DFT results

| Formula | Space group | Theory | net spin moment [μB per atom] |
|---|---|---|---|
| TiVIr2O8 | Immm | PBEsol+U | 0.09 |